We ran r2SCAN on HSE06 geometries on As on C's site in C [Fd-3m] (charge 0, spin 1/2, about C3v symmetry, nucleus: C with 4 C at 1.53 to 1.55 Å, 4.38 Å from the atom with the most spin, mean of 3 alike) (remark: the cell is far too small for this state; in a test radical the isotropic part was over 25% off the all-electron value) and found that its isotropic ¹³C hyperfine coupling a is 38.0 MHz and its axial ¹³C hyperfine coupling b (A∥ = a + 2b) is 0.41 MHz.
When the N_C-N_i complex in 4H-silicon carbide [P63mc, #186] (4H polytype, charge +1, spin 1/2, on the quasi-cubic site of C, about Cs symmetry, nucleus: C with 4 Si at 1.86 to 1.89 Å, 2.83 Å from the atom with the most spin, mean of 2 alike) is calculated with DFT-HSE06, the isotropic ¹³C hyperfine coupling a is 14.6 MHz, the axial ¹³C hyperfine coupling b (A∥ = a + 2b) is 2.70 MHz, the net spin on the atom (in its Voronoi cell) is 0.024 electrons, the net s spin on the atom (in its PAW sphere) is 0.003 electrons and the net p spin on the atom (in its PAW sphere) is 0.013 electrons.